DFT results

Compound	Space group	System	Functional	Calculated lowest direct band-gap energy E_dir [eV]	measured
chalcopyrite-type LiPN2	-	+2% uniaxial deformation along [100]	HSE06@PBE	6.013	-
zinc-blende ZnSe	F-43m	-	LDA	1.293	band gap = 2.7 eV (bulk)
SrAlGeH	P3m1	+1% biaxial strain in the (0001) plane	PBE	1.181	-
GeSi3	P-4m2	+1.5% shear, axes [110] and [001]	LAK	1.234	-